Simulation summary

wurtzite ZnTe in P63mc was studied in DFT (PBEsol), where its density ρ equals 5.724 g/cm³, its average nearest-neighbor distance equals 2.628 angstrom, its lattice parameter a equals 4.282 angstrom, its c-axis lattice parameter equals 7.050 angstrom and its average Te-site bond length (4 nearest neighbors) equals 2.630 angstrom. Experiment gives it a = 4.31, c = 7.09 Å (hexagonal high-temperature form, high-temperature form, above 430 C). Experiment gives ZnTe (zincblende, F-43m) a density of 5.72 g/cm³ (300 K).